Computed values

[r2SCAN] low-density amorphous structure of InGaZnO₄ at 4.75 grams per cubic centimetre, Ga atom (bonded to 4 O; 3.67 Å from the defect) (the higher in coupling of 2 such) at an O vacancy holding one H (charge +1; as H on metal; the missing O was bonded to 2 In, 1 Ga and 1 Zn; nearest metals Ga at 2.0 Å, In at 2.0 Å, In at 2.5 Å, Zn at 2.8 Å and Zn at 3.5 Å) (remark: such values missed their lab check; a learned potential made the glass): ⁷¹Ga quadrupolar coupling constant C_Q = 21.1 MHz, asymmetry ηQ of the quadrupole coupling tensor = 0.47